DFT results

We ran DFT-LDA on Ir₂FeV (space group Pmmm) and found that its net spin moment is 0.57 μB/atom.
We ran MACE-MPA-0 (machine-learned potential) on Ru₂PtTiSi₄ (space group Pm) and found that its bulk modulus K is 160 GPa.
When GaCdAgTe₂Se (space group Cc) is calculated with PBEsol0, the calculated band gap Eg is 1.54 eV.
When InSc₂CSn (space group P4/mmm) is calculated with PET-OMAD-S (machine-learned potential), the bulk modulus K is 91 GPa.